DFT results

When a neutral missing O atom (site 8 of 9) in LaYO$_3$ (P3m1) (45-atom supercell) is calculated with PBEsol, the mean outward shift of the defect site's first shell of neighbours is 0.016 Å and the largest shift of a host atom is 0.206 Å. When P substituting for Ge in SnPbGe2 (P-4m2) (6.25% P) is calculated with PBE, the lattice constant a is 4.469 Å, the lattice constant c is 6.359 Å, the mean distance from the doped site to its 4 nearest neighbours is 2.717 Å and the change in volume per atom is -0.130 %. We ran PBE on LaPd$_2$In(10$\bar{1}$0) (P6$_3$/mmc) (film thickness 12.0 Å) (remark: doubtful: it includes the strain energy of another functional's geometry) and found that its surface energy is 1.23 J/m². When a neutral O vacancy (site 4 of 5) in Sc2TiSiO7 (Cm) (33-atom cell) is calculated with PBEsol, the theoretical widest gap near the Fermi level is 2.806 eV and the theoretical gap between filled and empty levels is 1.022 eV. When Cu$_3$Ni(111) (Pm$\bar{3}$m) (film thickness 4.1 Å) is calculated with r²SCAN (remark: doubtful), the density of states within about 0.2 eV of the Fermi level is 0.609 states/eV per atom. When YSc$_3$AlInN$_6$ (Pmm2) is calculated with PBEsol, the density is 5.362 g/cm³, the mean distance to the nearest neighbour is 2.221 Å, the lattice constant a is 3.194 Å, the lattice constant b is 4.576 Å, the lattice constant c is 9.526 Å and the mean distance from In to its 6 nearest neighbours is 2.282 Å. We ran PBEsol on Ga$_2$Al$_4$P$_3$Sb$_3$ (Pm) and found that its mean distance from P to its 4 nearest neighbours is 2.427 Å. We ran PBEsol on a neutral missing Ge atom (next to 3 Ge and 1 Si) in Ge$_2$Si (C2/m) (in-plane biaxial strain of +0.5%, (001) orientation (pseudocubic {311}), 36-atom simulation cell) (remark: doubtful) and found that its net spin moment of the cell is 0.250 μB and its largest spin moment on one atom is 0.032 μB. When rhombohedral In$_2$O$_3$(0001) (film thickness 7.2 Å) is calculated with PBE, the electron affinity is 4.77 eV. As measured, In2O3 (Ia-3) has an electron affinity of 4.45 eV. We ran r²SCAN on a neutral Ge antisite on the Si site (next to 2 Ge, 7 Si and 5 Ta) in Ta$_3$Ge$_2$Si$_4$ (C2) (27-atom cell, chemical potentials of the pure elements) (remark: doubtful: it includes the strain energy of another functional's geometry) and found that its formation energy is 0.35 eV. When Ge on the Si site (next to 2 Ni, 1 Pd and 4 Pt) in Pt$_3$Pd$_2$Ni$_3$Si$_4$ (Pm) (site fraction 1/8) is calculated with PBE, the substitution energy is 0.77 eV. When a neutral W antisite on the Se site in a sheet of WSe$_2$ (36-atom supercell) is calculated with HSE06 (remark: doubtful), the ionization potential is 4.81 eV. We ran r²SCAN on the (11-20) surface of GaAl3O6 (R-3) (9.8 Å film) and found that its surface energy is 1.70 J/m². When alpha-MoSi$_2$(110) (I4/mmm) (film thickness 6.8 Å) is calculated with LDA (remark: doubtful: it includes the strain energy of another functional's geometry), the surface energy is 2.48 J/m². When the (010) surface of NbWGe2Si2 (Amm2) (9.4 Å film) is calculated with PBEsol, the density of states within about 0.2 eV of the Fermi level is 0.584 states/eV per atom. When a (100) film of WNb (about 10 Å thick) is calculated with PBE, the density of states within about 0.2 eV of the Fermi level is 1.205 states/eV per atom. We ran PBEsol on Se on the Sb site in KHgSb (P6$_3$/mmc) (25% Se-doped) and found that its lattice constant a is 4.821 Å, its mean distance from the doped site to its 3 nearest neighbours is 2.783 Å and its change in volume per atom is -3.697 %. When ZnSiN$_2$(11$\bar{2}$0) (P3m1) (film thickness 6.1 Å) is calculated with PBEsol, the surface energy is 1.22 J/m². When GaP(110) (film thickness 15.6 Å) is calculated with PBE, the theoretical smallest direct gap is 1.698 eV. Measurements on bulk GaP (zincblende, F-43m) find a smallest direct gap of 2.78 eV (300 K, at zone centre). We ran LDA on K$_2$Se$_3$(110) (Cmc2$_1$) (film thickness 6.0 Å) and found that its mean distance to the nearest neighbour is 2.691 Å, its distance between the film's outermost nuclei is 4.907 Å and its shortest distance between two atoms is 2.388 Å. When CdSnO$_3$(100) (C2/m) (film thickness 17.4 Å) is calculated with optB88-vdW, the theoretical band gap is 0.58 eV. When bulk CdSnO3 (perovskite) is measured, the band gap is 3.0 eV. When MoRu(11$\bar{2}$0) (P$\bar{6}$m2) (film thickness 9.6 Å) is calculated with PW91, the work function is 4.29 eV. We ran MACE-MPA-0+D3(BJ) (machine-learned potential) on ScGaO$_3$(100) (C2/m) (film thickness 19.0 Å) and found that its surface energy is 0.84 J/m². We ran SevenNet-l3i5 (machine-learned potential) on Ti on the Ta site in Ta$_2$NbGe$_6$ (C222) (site fraction 1/8) and found that its substitution energy is -0.69 eV. When a neutral O self-interstitial in Ca$_6$HfO$_8$ (Fm$\bar{3}$m) (30-atom cell, chemical potentials of the pure elements) is calculated with MACE-MPA-0 (machine-learned potential), the formation energy is 0.80 eV. When TiTa(100) (Cmmm) (film thickness 6.5 Å) is calculated with PBEsol, the density of states within about 0.2 eV of the Fermi level is 1.383 states/eV per atom. We ran r²SCAN on CrMnO$_4$ (P2$_1$/m) and found that its largest spin moment on one atom is 2.911 μB. We ran PBEsol on a (001) surface slab of MoPt$_2$ (~12 Å thick, outermost Pt replaced by Ni) and found that its density of states within about 0.2 eV of the Fermi level is 1.039 states/eV per atom. We ran SevenNet-l3i5+D3(BJ) (machine-learned potential) on ordered W$_{0.25}$Mo$_{0.75}$S$_2$ (Pm) and found that its shear modulus (Hill average) is 32.37 GPa, its Young's modulus (Hill average) is 83.56 GPa and its Poisson's ratio (Hill average) is 0.291. When MnFe$_6$ (C2/m) is calculated with SevenNet-l3i5 (machine-learned potential), the volume is 10.8 Å³ per atom. When a neutral Au vacancy in Y3Au2 (P4/mbm) (30-atom cell) is calculated with PBEsol, the density of states within about 0.4 eV of the Fermi level is 1.128 states/eV per atom. We ran optB88-vdW on B2 RhAl (Pm-3m) and found that its density of states within about 0.2 eV of the Fermi level is 0.296 states/eV per atom.